Calculated properties

orthorhombic Mg2CoRhSi (Pmc21) by r2SCAN => density of states within about 0.4 eV of the Fermi energy 0.468 states/eV per atom, ΔH_mix relative to Mg2Co2Si (P4/mbm) and Mg2Rh2Si (P4/mbm) 0.476 meV atom⁻¹
TaWCo4 (P-3m1) by PBEsol => density of states within about 0.4 eV of the Fermi energy 1.469 states/eV per atom
tetragonal Ag9Al2Sn (P4/mmm) by r2SCAN-L => density of states within about 0.4 eV of the Fermi energy 0.300 states/eV per atom
MoVS3Se (Pmm2), neutral Se-on-S antisite (site 3 of 3), 24-atom cell by r2SCAN => density of states within about 0.4 eV of the Fermi energy 0.501 states/eV per atom
hexagonal TiPdGe (P-6m2), neutral vacant germanium site, periodic cell with 36 atoms by PBEsol => density of states within about 0.4 eV of the Fermi energy 0.707 states/eV per atom
NiAl3 (Pnma), Hg substituting for Al (3-fold site), 1 in 24 by r2SCAN => density of states within about 0.4 eV of the Fermi energy 0.282 states/eV per atom
rock-salt HfC, chromium substituting for hafnium, on 1 of 16 sublattice sites by HSEsol => density of states within about 0.4 eV of the Fermi energy 0.137 states/eV per atom, near-E_F spin polarization 22.85 %, largest local magnetic moment (spin contribution) 2.630 μ_B
fluorite-type PtAl2, bismuth substituting for aluminum, on 1 of 16 sublattice sites by vdW-DF-C09 => density of states within about 0.4 eV of the Fermi energy 0.384 states/eV per atom
ZrMnZnCu3 (R3m) by r2SCAN => density of states within about 0.4 eV of the Fermi energy 0.507 states/eV per atom, near-E_F spin polarization -51.47 %, largest local magnetic moment (spin contribution) 4.153 μ_B, atomic orbital magnetic moment (most magnetic element) 0.009 μ_B, ΔH_mix relative to ZrMnZn4 (F-43m) and ZrMnCu4 (F-43m) -37.75 meV atom⁻¹
LaSnSe (P4/nmm) by PBEsol => density of states within about 0.4 eV of the Fermi energy 0.538 states/eV per atom
L12 PtCu3 by WC => density of states within about 0.4 eV of the Fermi energy 0.489 states/eV per atom
tetragonal TiNb2Al2 (P4/mbm) by HSE06 => density of states within about 0.4 eV of the Fermi energy 0.526 states/eV per atom
hexagonal CeIrAlH2 (P63/mmc) by HSE06 (remark: doubtful: the cells may be in different spin or electronic states, so their differences needn't come from the stated change) => density of states within about 0.4 eV of the Fermi energy 0.523 states/eV per atom, near-E_F spin polarization 48.45 %, largest local magnetic moment (spin contribution) 0.721 μ_B
PtAgCu5Al (R3m), Mg substituting for Ag, 1 in 4 by r2SCAN+SOC => density of states within about 0.4 eV of the Fermi energy 0.336 states/eV per atom
tetragonal Ir2Ni2Cu2AlGa5 (I4mm) by r2SCAN => density of states within about 0.4 eV of the Fermi energy 0.290 states/eV per atom, ΔH_mix relative to IrNiCuAl3 (P4mm) and IrNiCuGa3 (P4mm) 20.59 meV atom⁻¹
orthorhombic La2ScIr4Sb3 (C222), palladium substituting for iridium (site 1 of 3), on 1 of 12 sublattice sites by optB88-vdW => density of states within about 0.4 eV of the Fermi energy 0.651 states/eV per atom
Ti3TaCoAl5 (P4mm) by r2SCAN => density of states within about 0.4 eV of the Fermi energy 0.647 states/eV per atom
tetragonal ordered SrGa0.5Al3.5 (P-4m2) by r2SCAN+SOC => density of states within about 0.4 eV of the Fermi energy 0.233 states/eV per atom
tetragonal Ru3RhAl4 (P4/mmm), tin substituting for aluminum (next to 4 Rh and 4 Ru), on 1 of 16 sublattice sites by AM05 (remark: doubtful) => density of states within about 0.4 eV of the Fermi energy 0.564 states/eV per atom
hexagonal Zr2MoB6 (P6/mmm), scandium substituting for zirconium, on 1 of 12 sublattice sites by r2SCAN => density of states within about 0.4 eV of the Fermi energy 0.351 states/eV per atom
rhombohedral CuAg2Sn3Sb3 (R3) by rVV10 (remark: doubtful: it relaxed to a cell whose proportions differ from the given one's by over 8%) => density of states within about 0.4 eV of the Fermi energy 0.485 states/eV per atom, highest Gamma-point phonon wavenumber of the calculated cell 180.8 cm^-1, ΔH_mix relative to CuSnSb (P3m1) and AgSnSb (P3m1) 13.3 meV atom⁻¹
orthorhombic Au2GaSn2 (Cmc21) by BEEF-vdW => density of states within about 0.4 eV of the Fermi energy 0.292 states/eV per atom
tetragonal La2Rh4GaSn3 (P-4m2), neutral antisite gallium on the lanthanum sublattice, periodic cell with 30 atoms by MGGAC => density of states within about 0.4 eV of the Fermi energy 0.547 states/eV per atom
orthorhombic Zr2PtSi2 (Immm), neutral antisite platinum on the silicon sublattice, periodic cell with 35 atoms by PBEsol => density of states within about 0.4 eV of the Fermi energy 0.553 states/eV per atom
tetragonal Ti2NbMo5 (I4/mmm), zirconium substituting for niobium, on 1 of 4 sublattice sites by HSE06 => density of states within about 0.4 eV of the Fermi energy 0.883 states/eV per atom
cubic ZrBi(001) surface (P213), thickness t = 5.8 Å by r2SCAN+rVV10+SOC => density of states within about 0.4 eV of the Fermi energy 0.550 states/eV per atom
hexagonal SrPd2Ga (P63/mmc), neutral interstitial hydrogen, periodic cell with 32 atoms by SOGGA => density of states within about 0.4 eV of the Fermi energy 0.437 states/eV per atom
monoclinic Ge4Bi3InTe10 (Pm), neutral vacant germanium site (site 3 of 4), periodic cell with 36 atoms by r2SCAN+rVV10 (remark: doubtful: the average over energy may be far from the value at the Fermi level itself, and can even change the other way) => density of states within about 0.4 eV of the Fermi energy 0.272 states/eV per atom
monoclinic La3Ru2Sn7 (P2/m), indium substituting for tin (site 3 of 4), on 1 of 14 sublattice sites by HSE06 => density of states within about 0.4 eV of the Fermi energy 0.492 states/eV per atom
ScCoP (Pnma) by r2SCAN => density of states within about 0.4 eV of the Fermi energy 0.661 states/eV per atom
tetragonal Ru6RhAl7 (P4/mmm), manganese substituting for ruthenium (site 3 of 3), x_Mn = 16.7% by PBEsol => density of states within about 0.4 eV of the Fermi energy 0.676 states/eV per atom, near-E_F spin polarization -11.27 %, net spin magnetization integrated over the cell 2.155 μ_B, largest local magnetic moment (spin contribution) 2.216 μ_B
monoclinic La4InCl5 (C2/m), neutral vacant chlorine site (site 2 of 3), periodic cell with 30 atoms by r2SCAN => density of states within about 0.4 eV of the Fermi energy 0.584 states/eV per atom